LAK ΔSCF on r2SCAN geometries predicts that an O atom (of a hydroxyl; neighbours Zn at 1.96 Å (which has 3 O), Zn at 2.13 Å (4 O), Zn at 2.25 Å (4 O); H at 0.984 Å; 0.98 Å from the defect) at an O vacancy holding two H (charge +2; as one H on metal and a hydroxyl; the missing O was bonded to 1 Ga and 2 Zn; nearest metals Ga at 1.7 Å, Zn at 2.1 Å, Zn at 2.1 Å, Zn at 2.9 Å and Zn at 3.8 Å) in amorphous Ga-Zn-O with Ga:Zn = 1:1 (remark: a learned potential made the glass; without the cell's charged background, about 0.2 eV higher per unit of positive charge) has a core-electron binding energy shift ΔCEBE of O 1s from the O mean in the defect-free film of 1.77 eV. r2SCAN ΔSCF predicts that P on Ge's site next to a vacancy of Ge in alpha-quartz GeO2 (space group P3121) (charge -1, atom: O with 1 P at 1.47 Å, 1.5 Å from the defect) (remark: such values missed their lab check) has an O 1s BE shift vs. pristine crystal of -2.02 eV, an initial-state term of ΔEB(O 1s) (defective minus perfect crystal) of -2.56 eV and a final-state contribution to the O 1s core-level shift relative to the perfect crystal of 0.54 eV.